| Crystal | Case | Functional | Remark | Base-10 logarithm of the per-site net rate in s⁻¹ at 150 °C, assuming no competing reactions | Base-10 logarithm of the per-site net rate in s⁻¹ at 250 °C, assuming no competing reactions | Base-10 logarithm of the per-site net rate in s⁻¹ at 350 °C, assuming no competing reactions | Base-10 logarithm of the per-site net rate in s⁻¹ at 450 °C, assuming no competing reactions |
|---|---|---|---|---|---|---|---|
| methylated amorphous SiO$_{2}$ with 2.8 Si-CH$_{3}$/nm² and 1.4 OH/nm² (model of SiOCH) | reaction O-H* + TaCl5 → O-TaCl4* + HCl, A = 1.45 nm², P = 10 Pa | transition-state theory on rev-vdW-DF2//r2SCAN+rVV10 | this method missed its lab check on sticking probabilities; one patch of a glass that a learned potential made; the slab may have a lower form | 2.5 | 1.8 | 1.4 | 1.1 |